First-principles data

Within r2SCAN+U, MnRhGeO6 (P4_2nm, no. 102) is found to have a bandgap pressure coefficient α_P of 1.6 meV/GPa, a calculated volumetric deformation potential of the energy gap of -0.41 eV, a calculated derivative of the smallest direct gap with respect to ln V of -1.03 eV, a log-log slope of magnetic moment versus volume of 0.78 and a bulk modulus of elasticity of 250 GPa.
Ca5In6 (Immm, no. 71) was studied in r2SCAN meta-GGA, where its CIE 1976 lightness equals 80, its CIELAB red-green coordinate a* equals 6, its CIELAB b* (+ yellow, − blue) equals 2 and its CIE 1976 a,b chroma equals 6.
Within r2SCAN+rVV10 shifted to the HSE06 gap, Sr3Ce2HfAs6 (C2/m, no. 12) is found to have a calculated blueshift of the absorption onset from the bandgap of 0.56 eV, a lowest photon energy with direct absorption coefficient α_dir ≥ 10 μm⁻¹ of 1.37 eV, a linear absorption coefficient (direct transitions, 589 nm) of 46 per μm and an ideal solar cell efficiency for a 0.5 μm thick absorber with direct absorption only of 14.7 %.
MgAu6Sn (P4/mmm, no. 123) was studied in r2SCAN meta-GGA, where its mean Bader effective charge Q_B of Mg equals 1.66 e, its mean Bader effective charge Q_B of Au equals -0.40 e and its mean Bader effective charge Q_B of Sn equals 0.76 e.
Li4MnNbW2O12 (P1, no. 1) was studied in r2SCAN+U, where its electron band mass equals 0.76 m_e.
CsNa2MoF6 (P2_1/c, no. 14) was studied in r2SCAN+U, where its nearest-neighbour bond length d(Mo–F) equals 2.05 Å, its nearest-neighbour bond length d(Na–F) equals 2.21 Å and its nearest-neighbour bond length d(Cs–F) equals 2.80 Å.
LaNi2RuB (P4/mmm) was studied in r2SCAN meta-GGA, where its nearest-neighbour bond length d(Ni–B) equals 2.05 Å, its nearest-neighbour bond length d(Ru–B) equals 2.10 Å and its nearest-neighbour bond length d(La–Ru) equals 2.90 Å.
Within r2SCAN+rVV10, Ti4SnTe8 (R-3m, no. 166) is found to have an E_form of -0.70 eV per atom.
Ca2Ag3Al (P63/mmc) was studied in r2SCAN meta-GGA, where its Re(ε) at 633 nm equals -13 and its ε_2 at 633 nm equals 16.
Mn3Fe4 (I4/mmm, no. 139) was studied in r2SCAN + spin-orbit coupling, where its spin magnetization equals 0.50 T.
Within r2SCAN meta-GGA, manganese germanium nitride (Pna2_1, no. 33) is found to have a mean Bader effective charge Q_B of Mn of 1.31 e, a mean Bader effective charge Q_B of Ge of 2.07 e and a mean Bader effective charge Q_B of N of -1.69 e.
Na3CeNp2N6 (C2/m) was studied in r2SCAN meta-GGA, where its ⟨V_Bader⟩(Na) equals 9.1 Å³, its ⟨V_Bader⟩(Ce) equals 17.4 Å³, its ⟨V_Bader⟩(Np) equals 16.3 Å³ and its ⟨V_Bader⟩(N) equals 17.2 Å³.
IrAu4Zn5 (P4/mmm, no. 123) was studied in r2SCAN meta-GGA, where its nearest-neighbour bond length d(Ir–Zn) equals 2.60 Å and its nearest-neighbour bond length d(Au–Zn) equals 2.72 Å.
Within r2SCAN meta-GGA, RhPdSn (Pnma, no. 62) is found to have a DOS at the Fermi level of 0.58 per eV per atom.
Within r2SCAN meta-GGA, Cu2NiO2 (C2/c) is found to have a separation of the two highest valence bands in the VBM spin channel of 0.03 eV.
LaNpN3 (Imma, no. 74) was studied in r2SCAN shifted to the HSE06 gap, where its calculated blueshift of the absorption onset from the bandgap equals 0.55 eV, its lowest photon energy with direct absorption coefficient α_dir ≥ 10 μm⁻¹ equals 2.47 eV, its linear absorption coefficient (direct transitions, 589 nm) equals 0.36 per μm and its ideal solar cell efficiency for a 0.5 μm thick absorber with direct absorption only equals 14.4 %.